Computed values

Task: estimate the HSE06 on r2SCAN geometries result for an O atom (bonded to 2 Ga and 1 Zn; 3.20 Å from the defect) at an O vacancy (charge 0; the missing O was bonded to 1 Ga and 2 Zn; nearest metals Ga at 1.4 Å, Zn at 1.8 Å, Zn at 1.9 Å, Ga at 2.9 Å and Ga at 3.0 Å) in amorphous InGaZnO4 (cooled at 3 K/ps) (remark: such values missed their lab check; a learned potential made the glass; the sign means little, as η is near 1).
Answer: quadrupole coupling C_Q of ¹⁷O 5.25 MHz